Simulation summary

## monoclinic ZrO2 in P21/c, Ga migration by the interstitial mechanism, path: the lowest for long-range travel along one line, charge +1
PBEsol results
remark: a rival form or path lies close; not checked against measurements
lowest principal value of the saddle's elastic dipole less the ground state's orientation average (positive if it expands the crystal): 1.9 eV
middle principal value of the saddle's elastic dipole less the ground state's orientation average (positive if it expands the crystal): 14.4 eV
highest principal value of the saddle's elastic dipole less the ground state's orientation average (positive if it expands the crystal): 17.8 eV